Calculated properties

- WPt2Co (Cmcm), at 6 GPa: HSE06 calculated E_gap 0.00 eV